DFT results

With GGA-PBEsol, we obtain for Y5Ir4In(110) surface in No. 123 (film 4.7 angstroms in thickness) a surface energy of 1.2 J m⁻².
Calculations on Hf4Zr2AlAs2 in No. 38 with LAK (remark: doubtful: it includes the strain energy of another functional's geometry) yield a ΔHf of -0.6 eV/atom.
With rev-vdW-DF2, we obtain for C substituting for B in BaAg2BSe4 in I-42m (1 in 4) a density of states N(E) averaged over approximately EF ± 0.4 eV of 0.317 states/eV per atom.
With v2-sregTM, we obtain for the (101) surface of Sc2PdCu2 in I4/mmm (9.6 Å film) a WF of 3.4 eV.
Calculations on an As dopant on a P site in La3Rh9P2 in No. 164 (site fraction 1/4) with r2SCAN+SOC (remark: doubtful: it includes the strain energy of another functional's geometry) yield a ΔE_sub of 1.2 eV.
Calculations on Au substituting for Ag in AgCu7 in Cmmm (1 in 4) with BEEF-vdW yield a density of states N(E) averaged over approximately EF ± 0.4 eV of 0.283 states/eV per atom.
With GGA-PBEsol, we obtain for In5PAs4 in I4/mmm a bulk modulus K of 74 GPa.
Calculations on La3YBi3Sb in No. 38 with r²SCAN yield an average bond length from Bi to its 6 closest atoms of 3.282 Å.